Calculated properties

formula & symmetry & case & functional & remark & isotropic ¹¹⁹Sn hyperfine coupling a [MHz] & axial ¹¹⁹Sn hyperfine coupling b (A∥ = a + 2b) [MHz] \\
\hline
rutile SnO$_{2}$ & - & vacancy–H complex (V$_{\mathrm{Sn}}$–H$_{\mathrm{i}}$), charge -2, spin 1/2, about C1 symmetry, nucleus: Sn with 6 O at 2.05 to 2.08 Å, 4.0 Å from the atom with the most spin & DD-PBE0 on HSE06 geometries & the isotropic part lacks core polarization & 18.8 & -0.34 \\
diamond cubic Si & - & Sn–F complex (Sn$_{\mathrm{Si}}$–F$_{\mathrm{i}}$), charge 0, spin 1/2, about Cs symmetry, nucleus: Sn with 1 F at 2.20 Å and 3 Si at 2.51 Å, part of the defect and with the most spin & PBEsol on HSE06 geometries & this charge is never the stable one; probably depends on the cell's size; the isotropic part lacks core polarization & -821 & -104 \\
α-quartz SiO$_{2}$ & P3$_{2}$21, no. 154 & F–Sn complex (F$_{\mathrm{O}}$–Sn$_{\mathrm{Si}}$), charge 0, spin 1/2, about C1 symmetry, nucleus: Sn with 3 O at 1.93 to 1.97 Å, part of the defect and with the most spin & r²SCAN on HSE06 geometries & the isotropic part lacks core polarization & -16339 & -287 \\